First-principles data

Compound, Symmetry, Case, Method, Remark, Result
"interstitial metal atom, Sc, in organosilicate low-k dielectric (SiCOH) with [CH3]/[Si] = 2/3", -, "+1 charge state, Fermi level at the middle of the gap, averaged over supercells using the most stable site in each", PBEsol on r2SCAN geometries, not checked against measurements; the glass is a bond-switching model, solution energy referenced to bulk Sc -0.32 eV; E_sol (ref. free Sc atom) -4.86 eV
iridium silicide (IrSi), "Pnma, #62", Au_Si center, RPBE on r2SCAN geometries, not checked against measurements, "defect formation energy of dissolved Au, chemical potentials fixed by bulk Au and bulk Si 3.22 eV"
NbSi2, P6222, interstitial W, PBEsol on r2SCAN geometries, not checked against measurements, solution energy of W relative to bulk W 5.30 eV
MoP, P-6m2, interstitial In, RPBE on r2SCAN geometries, not checked against measurements; it pushes an atom of P off its site, solution energy of In relative to bulk In 7.59 eV
RuAl, Pm-3m, Ca on Ru's site, optB86b-vdW on r2SCAN geometries, not checked against measurements, "defect formation energy of dissolved Ca, chemical potentials fixed by bulk Ca and bulk Ru 2.17 eV"
zirconium carbide (ZrC), "Fm-3m, #225", Wᵢ center, optB86b-vdW on r2SCAN geometries, not checked against measurements, solution energy of W relative to bulk W 8.85 eV
nickel silicide (NiSi₂), "Fm-3m, #225", Mo_Si center, r2SCAN, not checked against measurements, "defect formation energy of dissolved Mo, chemical potentials fixed by bulk Mo and bulk Si 1.12 eV"
single interstitial Ta atom in a-Ni₅₀Ta₅₀, -, "initially placed in the largest voids and relaxed, averaged over sites", RPBE on r2SCAN geometries, not checked against measurements; a learned potential made the glass, solution energy referenced to bulk Ta 1.16 eV
titanium nitride (TiN), "Fm-3m, #225", Sn_Ti center, RPBE on r2SCAN geometries, not checked against measurements, "defect formation energy of dissolved Sn, chemical potentials fixed by bulk Sn and bulk Ti 6.61 eV"
intermetallic NbAl₃, "I4/mmm, #139", "Y_Nb center, rich limits from the elemental reference phases or the onset of spontaneous vacancy formation, neglecting secondary compound phases", r2SCAN, not checked against measurements, "solution energy of Y under Nb-rich conditions, relative to bulk Y 1.54 eV; solution energy of Y under Al-rich conditions, relative to bulk Y -0.38 eV"
Os, "P6₃/mmc, #194", "Fᵢ center, most stable position, F coordination: 4 Os, F source: F₂(g)", r2SCAN+rVV10 on rescaled r2SCAN geometries, not checked against measurements, solution energy without ZPE correction 4.92 eV; solution energy E_sol with r²SCAN ZPE 4.99 eV
HfC, Fm-3m, "Au on C's site, rich limits set by the pure elements or spontaneous vacancies, ignoring other compounds", RPBE on r2SCAN geometries, not checked against measurements, "solution energy of Au under Hf-rich conditions, relative to bulk Au 3.18 eV; solution energy of Au under C-rich conditions, relative to bulk Au 4.30 eV"
vanadium aluminum carbide (V₂AlC), "P6₃/mmc, #194", Naᵢ center, RPBE on r2SCAN geometries, not checked against measurements, solution energy of Na relative to bulk Na 6.11 eV
niobium boride (NbB₂), "P6/mmm, #191", Li_Nb center, PBEsol on r2SCAN geometries, not checked against measurements, "defect formation energy of dissolved Li, chemical potentials fixed by bulk Li and bulk Nb 0.50 eV"
zirconium boride (ZrB₂), "P6/mmm, #191", "Rh_Zr center, rich limits from the elemental reference phases or the onset of spontaneous vacancy formation, neglecting secondary compound phases", PBEsol on r2SCAN geometries, not checked against measurements; may not be converged with the cell's size, "solution energy of Rh under Zr-rich conditions, relative to bulk Rh 4.79 eV; solution energy of Rh under B-rich conditions, relative to bulk Rh 1.54 eV"
ZrN, Fm-3m, "Ar trapped at a vacancy of N, Ar next to 6 Zr and 12 N, including the vacancy's formation, Ar taken from Ar gas, removed N referred to the pure element", RPBE on rescaled r2SCAN geometries, not checked against measurements, solution energy without ZPE correction 11.09 eV; solution energy E_sol with r²SCAN ZPE 11.13 eV